| crystal | space group | functional | magnetic moment per atom [μB/atom] |
|---|---|---|---|
| SnMg₇Ag₁₆Ge₈Se₃₂ | #81 | HSEsol | 0.00 |
| Bi2ZnTiMoO9 | C2 | r2SCAN+rVV10 | 0.00 |
| SnHgSCl₂ | #63 | r2SCAN meta-GGA | 0.00 |
| Sr5GaO2 | Cmmm | r2SCAN meta-GGA | 0.00 |